DFT results

According to optPBE-vdW, an isolated sheet of In1 Sb2 Te4 (bilayer, parallel stacking, Te over Te) (remark: doubtful) has an electronic density of states near the Fermi level (within about 0.2 eV) of 0.571 states/eV per atom.
According to HISS, an isolated sheet of Ga1 Ni3 Te2 (2L, θ = 180°, Te atop Ga) has an electronic density of states near the Fermi level (within about 0.2 eV) of 0.380 states/eV per atom.
According to r2SCAN+D3(BJ), an isolated sheet of Se2 Ta1 has an electronic density of states near the Fermi level (within about 0.2 eV) of 0.577 states/eV per atom.
According to DFT-r2SCAN, an isolated sheet of Pb1 Se2 Sn1 (2L, parallel, top-layer Pb over bottom-layer Sn) has an electronic density of states near the Fermi level (within about 0.2 eV) of 0.288 states/eV per atom.